At the r2SCAN on HSE06 geometries level, iridium incorporated on the silicon sublattice in 3C-CSi (3C polytype, charge 0, spin 1/2, about Cs symmetry, nucleus: C with 3 Si at 1.87 to 1.91 Å and 1 Ir at 1.99 Å, 1.99 Å from the atom with the most spin, mean of 2 alike) (remark: probably depends on the cell's size; in a test radical the isotropic part was over 25% off the all-electron value) shows a ¹³C Fermi contact term a of 1.43 MHz and a ¹³C anisotropic hyperfine parameter b (A∥ = a + 2b) of 4.41 MHz.
At the DD-PBE0 on HSE06 geometries level, substitutional scandium in diamond (C) (charge 0, spin 1/2, about Cs symmetry, nucleus: C with 4 C at 1.52 to 1.55 Å, 2.25 Å from the atom with the most spin, mean of 2 alike) shows a ¹³C Fermi contact term a of 20.9 MHz, a ¹³C anisotropic hyperfine parameter b (A∥ = a + 2b) of 2.82 MHz and a Voronoi spin population of the atom of 0.022 electrons.